DFT results

Task: estimate the Boltzmann equation in r2SCAN, with Al's mass set to 7 result for monoclinic Sc₂AlN in No. 15 (temperature: 300, mass of: Al, mass: 7.0).
Answer: r²SCAN BTE mode-averaged phonon linewidth normalized by frequency at 300 K with mass substitution on one element 1.30 %, coherence fraction κC/(κP + κC) at 300 K from r2SCAN BTE calculations with one element's mass modified 3.00 %, r2SCAN BTE 4ph share of heat-carrying phonon scattering at T = 300 K with mass substitution on one element 3.0 % and mean free path Λ50 at which the normalized cumulative κ_lat reaches 0.5 (r²SCAN BTE, one element's mass modified, T = 300 K) 81.0 nm

Task: estimate the Boltzmann equation in r2SCAN, with In's mass set to 45 result for hexagonal Sc₂InO in No. 194 (temperature: 300, mass of: In, mass: 45.0).
Answer: r²SCAN BTE mode-averaged phonon linewidth normalized by frequency at 300 K with mass substitution on one element 0.69 %, coherence fraction κC/(κP + κC) at 300 K from r2SCAN BTE calculations with one element's mass modified 0.83 %, r2SCAN BTE 4ph share of heat-carrying phonon scattering at T = 300 K with mass substitution on one element 9.4 % and mean free path Λ50 at which the normalized cumulative κ_lat reaches 0.5 (r²SCAN BTE, one element's mass modified, T = 300 K) 24.8 nm

Q: What does Boltzmann equation in r2SCAN+rVV10, with Ca's mass set to 137.3 give for tetragonal Ca₄Bi₂O in No. 139 (temperature: 300, mass of: Ca, mass: 137.3)?
A: The r²SCAN BTE mode-averaged phonon linewidth normalized by frequency at 300 K with mass substitution on one element is 28.84 %.

Task: estimate the Boltzmann equation in r2SCAN+rVV10, with Tl's mass set to 60 result for TlSe-type TlInS2 in I4/mcm (temperature: 300, grain: 20, mass of: Tl, mass: 60.0).
Answer: r²SCAN BTE mode-averaged phonon linewidth normalized by frequency at 300 K with mass substitution on one element 8.04 %

Task: estimate the Boltzmann equation in r2SCAN+rVV10, with Bi's mass set to 121.8 result for tetragonal Ga₂BiAs in No. 122 (temperature: 300, mass of: Bi, mass: 121.8).
Answer: r²SCAN BTE mode-averaged phonon linewidth normalized by frequency at 300 K with mass substitution on one element 0.69 %, coherence fraction κC/(κP + κC) at 300 K from r2SCAN BTE calculations with one element's mass modified 1.04 %, r2SCAN BTE 4ph share of heat-carrying phonon scattering at T = 300 K with mass substitution on one element 12.0 % and mean free path Λ50 at which the normalized cumulative κ_lat reaches 0.5 (r²SCAN BTE, one element's mass modified, T = 300 K) 210.3 nm

Task: estimate the Boltzmann equation in r2SCAN, with La's mass set to 45 result for orthorhombic La₂InTe in No. 63 (temperature: 300, mass of: La, mass: 45.0).
Answer: r²SCAN BTE mode-averaged phonon linewidth normalized by frequency at 300 K with mass substitution on one element 0.99 %, coherence fraction κC/(κP + κC) at 300 K from r2SCAN BTE calculations with one element's mass modified 1.65 %, r2SCAN BTE 4ph share of heat-carrying phonon scattering at T = 300 K with mass substitution on one element 11.2 % and mean free path Λ50 at which the normalized cumulative κ_lat reaches 0.5 (r²SCAN BTE, one element's mass modified, T = 300 K) 67.0 nm

Task: estimate the Boltzmann equation in r2SCAN, with Ga's mass set to 27 result for hexagonal Ti₄GaAlN₂ in No. 187 (temperature: 300, mass of: Ga, mass: 27.0).
Answer: r²SCAN BTE mode-averaged phonon linewidth normalized by frequency at 300 K with mass substitution on one element 0.48 %, coherence fraction κC/(κP + κC) at 300 K from r2SCAN BTE calculations with one element's mass modified 0.57 %, r2SCAN BTE 4ph share of heat-carrying phonon scattering at T = 300 K with mass substitution on one element 8.1 % and mean free path Λ50 at which the normalized cumulative κ_lat reaches 0.5 (r²SCAN BTE, one element's mass modified, T = 300 K) 39.8 nm

Q: What does Boltzmann equation in r2SCAN, with Ga's mass set to 165 give for Cu3GaS4 in I-42m (temperature: 300, mass of: Ga, mass: 165.0)?
A: The r²SCAN BTE mode-averaged phonon linewidth normalized by frequency at 300 K with mass substitution on one element is 1.02 %, the coherence fraction κC/(κP + κC) at 300 K from r2SCAN BTE calculations with one element's mass modified is 0.75 %, the r2SCAN BTE 4ph share of heat-carrying phonon scattering at T = 300 K with mass substitution on one element is 18.3 % and the mean free path Λ50 at which the normalized cumulative κ_lat reaches 0.5 (r²SCAN BTE, one element's mass modified, T = 300 K) is 223.2 nm.

Q: What does Boltzmann equation in r2SCAN, with In's mass set to 29 give for pyrochlore Mn₂In₂O₇ (temperature: 300, mass of: In, mass: 29.0)?
A: The r²SCAN BTE mode-averaged phonon linewidth normalized by frequency at 300 K with mass substitution on one element is 4.88 %, the coherence fraction κC/(κP + κC) at 300 K from r2SCAN BTE calculations with one element's mass modified is 21.57 %, the r2SCAN BTE 4ph share of heat-carrying phonon scattering at T = 300 K with mass substitution on one element is 11.6 % and the mean free path Λ50 at which the normalized cumulative κ_lat reaches 0.5 (r²SCAN BTE, one element's mass modified, T = 300 K) is 40.7 nm.

Q: What does Boltzmann equation in r2SCAN, with N's mass set to 56 give for hexagonal Hf₂InN in No. 194 (temperature: 300, mass of: N, mass: 56.0)?
A: The r²SCAN BTE mode-averaged phonon linewidth normalized by frequency at 300 K with mass substitution on one element is 0.50 %, the coherence fraction κC/(κP + κC) at 300 K from r2SCAN BTE calculations with one element's mass modified is 0.86 %, the r2SCAN BTE 4ph share of heat-carrying phonon scattering at T = 300 K with mass substitution on one element is 9.0 % and the mean free path Λ50 at which the normalized cumulative κ_lat reaches 0.5 (r²SCAN BTE, one element's mass modified, T = 300 K) is 30.0 nm.

Task: estimate the Boltzmann equation in r2SCAN+rVV10, with Cd's mass set to 65.4 result for tetragonal CdMnGa₄S₈ in No. 81 (temperature: 300, mass of: Cd, mass: 65.4).
Answer: r²SCAN BTE mode-averaged phonon linewidth normalized by frequency at 300 K with mass substitution on one element 1.00 %, coherence fraction κC/(κP + κC) at 300 K from r2SCAN BTE calculations with one element's mass modified 1.00 %, r2SCAN BTE 4ph share of heat-carrying phonon scattering at T = 300 K with mass substitution on one element 10.0 % and mean free path Λ50 at which the normalized cumulative κ_lat reaches 0.5 (r²SCAN BTE, one element's mass modified, T = 300 K) 118.0 nm

Q: What does Boltzmann equation in r2SCAN+rVV10, with Pd's mass set to 4 give for hexagonal Hf₄PdC₃ in No. 194 (temperature: 300, grain: 20, mass of: Pd, mass: 4.0)?
A: The r²SCAN BTE mode-averaged phonon linewidth normalized by frequency at 300 K with mass substitution on one element is 0.76 %, the coherence fraction κC/(κP + κC) at 300 K from r2SCAN BTE calculations with one element's mass modified is 0.37 %, the r2SCAN BTE 4ph share of heat-carrying phonon scattering at T = 300 K with mass substitution on one element is 6.7 % and the mean free path Λ50 at which the normalized cumulative κ_lat reaches 0.5 (r²SCAN BTE, one element's mass modified, T = 300 K) is 62.7 nm.

Q: What does Boltzmann equation in r2SCAN+rVV10, with Na's mass set to 39.1 give for orthorhombic Na₂MgTe₂ in No. 72 (temperature: 300, mass of: Na, mass: 39.1)?
A: The r²SCAN BTE mode-averaged phonon linewidth normalized by frequency at 300 K with mass substitution on one element is 11.23 %.

Task: estimate the Boltzmann equation in r2SCAN, with Rb's mass set to 23 result for tetragonal RbReO₄ in No. 88 (temperature: 300, mass of: Rb, mass: 23.0).
Answer: r²SCAN BTE mode-averaged phonon linewidth normalized by frequency at 300 K with mass substitution on one element 12.77 %

Q: What does Boltzmann equation in r2SCAN+rVV10, with Pt's mass set to 106.4 give for PtSe2 in P-3m1 (temperature: 300, mass of: Pt, mass: 106.4) (remark: relaxed again to a c axis 10% shorter than its try's)?
A: The r²SCAN BTE mode-averaged phonon linewidth normalized by frequency at 300 K with mass substitution on one element is 0.32 %, the coherence fraction κC/(κP + κC) at 300 K from r2SCAN BTE calculations with one element's mass modified is 0.18 %, the r2SCAN BTE 4ph share of heat-carrying phonon scattering at T = 300 K with mass substitution on one element is 4.3 % and the mean free path Λ50 at which the normalized cumulative κ_lat reaches 0.5 (r²SCAN BTE, one element's mass modified, T = 300 K) is 81.4 nm.

Q: What does Boltzmann equation in r2SCAN+rVV10, with Sc's mass set to 127.6 give for monoclinic Sc₄GeTe₄ in No. 12 (temperature: 300, mass of: Sc, mass: 127.6)?
A: The r²SCAN BTE mode-averaged phonon linewidth normalized by frequency at 300 K with mass substitution on one element is 0.82 %, the coherence fraction κC/(κP + κC) at 300 K from r2SCAN BTE calculations with one element's mass modified is 2.19 %, the r2SCAN BTE 4ph share of heat-carrying phonon scattering at T = 300 K with mass substitution on one element is 5.8 % and the mean free path Λ50 at which the normalized cumulative κ_lat reaches 0.5 (r²SCAN BTE, one element's mass modified, T = 300 K) is 43.1 nm.

Q: What does Boltzmann equation in r2SCAN, with Yb's mass set to 152 give for cubic YbF₂ in No. 225 (temperature: 300, mass of: Yb, mass: 152.0)?
A: The r²SCAN BTE mode-averaged phonon linewidth normalized by frequency at 300 K with mass substitution on one element is 4.86 %, the coherence fraction κC/(κP + κC) at 300 K from r2SCAN BTE calculations with one element's mass modified is 5.50 %, the r2SCAN BTE 4ph share of heat-carrying phonon scattering at T = 300 K with mass substitution on one element is 8.3 % and the mean free path Λ50 at which the normalized cumulative κ_lat reaches 0.5 (r²SCAN BTE, one element's mass modified, T = 300 K) is 11.7 nm.

Q: What does Boltzmann equation in r2SCAN, with Zn's mass set to 16 give for hexagonal Gd₃ZnAlS₇ in No. 173 (temperature: 300, mass of: Zn, mass: 16.0)?
A: The r²SCAN BTE mode-averaged phonon linewidth normalized by frequency at 300 K with mass substitution on one element is 2.04 %, the coherence fraction κC/(κP + κC) at 300 K from r2SCAN BTE calculations with one element's mass modified is 14.28 %, the r2SCAN BTE 4ph share of heat-carrying phonon scattering at T = 300 K with mass substitution on one element is 6.2 % and the mean free path Λ50 at which the normalized cumulative κ_lat reaches 0.5 (r²SCAN BTE, one element's mass modified, T = 300 K) is 31.0 nm.

Q: What does Boltzmann equation in r2SCAN, with W's mass set to 96 give for monoclinic WMo₂O₆ in No. 14 (temperature: 300, mass of: W, mass: 96.0)?
A: The r²SCAN BTE mode-averaged phonon linewidth normalized by frequency at 300 K with mass substitution on one element is 0.61 %, the coherence fraction κC/(κP + κC) at 300 K from r2SCAN BTE calculations with one element's mass modified is 2.35 %, the r2SCAN BTE 4ph share of heat-carrying phonon scattering at T = 300 K with mass substitution on one element is 1.6 % and the mean free path Λ50 at which the normalized cumulative κ_lat reaches 0.5 (r²SCAN BTE, one element's mass modified, T = 300 K) is 100.7 nm.

Q: What does Boltzmann equation in r2SCAN, with Cr's mass set to 192.2 give for rhombohedral Sc₃CrO₆ in No. 148 (temperature: 300, mass of: Cr, mass: 192.2)?
A: The r²SCAN BTE mode-averaged phonon linewidth normalized by frequency at 300 K with mass substitution on one element is 1.10 %, the coherence fraction κC/(κP + κC) at 300 K from r2SCAN BTE calculations with one element's mass modified is 3.66 %, the r2SCAN BTE 4ph share of heat-carrying phonon scattering at T = 300 K with mass substitution on one element is 2.0 % and the mean free path Λ50 at which the normalized cumulative κ_lat reaches 0.5 (r²SCAN BTE, one element's mass modified, T = 300 K) is 133.6 nm.

Q: What does Boltzmann equation in r2SCAN, with Zr's mass set to 178.5 give for rhombohedral SrZrP₂ in No. 166 (temperature: 300, grain: 20, mass of: Zr, mass: 178.5)?
A: The r²SCAN BTE mode-averaged phonon linewidth normalized by frequency at 300 K with mass substitution on one element is 1.10 %, the coherence fraction κC/(κP + κC) at 300 K from r2SCAN BTE calculations with one element's mass modified is 1.00 %, the r2SCAN BTE 4ph share of heat-carrying phonon scattering at T = 300 K with mass substitution on one element is 7.0 % and the mean free path Λ50 at which the normalized cumulative κ_lat reaches 0.5 (r²SCAN BTE, one element's mass modified, T = 300 K) is 22.7 nm.

Task: estimate the Boltzmann equation in r2SCAN, with Y's mass set to 227 result for rhombohedral Y₆IrO₁₂ in No. 148 (temperature: 300, mass of: Y, mass: 227.0).
Answer: r²SCAN BTE mode-averaged phonon linewidth normalized by frequency at 300 K with mass substitution on one element 2.02 %, coherence fraction κC/(κP + κC) at 300 K from r2SCAN BTE calculations with one element's mass modified 7.78 %, r2SCAN BTE 4ph share of heat-carrying phonon scattering at T = 300 K with mass substitution on one element 8.1 % and mean free path Λ50 at which the normalized cumulative κ_lat reaches 0.5 (r²SCAN BTE, one element's mass modified, T = 300 K) 69.9 nm

Q: What does Boltzmann equation in r2SCAN, with Te's mass set to 183.8 give for monoclinic NiTeO₄ in No. 13 (temperature: 300, mass of: Te, mass: 183.8)?
A: The r²SCAN BTE mode-averaged phonon linewidth normalized by frequency at 300 K with mass substitution on one element is 0.95 %, the coherence fraction κC/(κP + κC) at 300 K from r2SCAN BTE calculations with one element's mass modified is 1.51 %, the r2SCAN BTE 4ph share of heat-carrying phonon scattering at T = 300 K with mass substitution on one element is 2.8 % and the mean free path Λ50 at which the normalized cumulative κ_lat reaches 0.5 (r²SCAN BTE, one element's mass modified, T = 300 K) is 74.2 nm.

Q: What does Boltzmann equation in r2SCAN+rVV10, with Hg's mass set to 112.4 give for orthorhombic Hg₂CdTe₂S in No. 36 (temperature: 300, mass of: Hg, mass: 112.4)?
A: The r²SCAN BTE mode-averaged phonon linewidth normalized by frequency at 300 K with mass substitution on one element is 9.43 %.